Calculations on MoNiAl10 (R-3) with HSE06 hybrid DFT yield a near-Fermi-level density of states (DOS, window half-width ≈ 0.4 eV) of 0.387 states/eV per atom.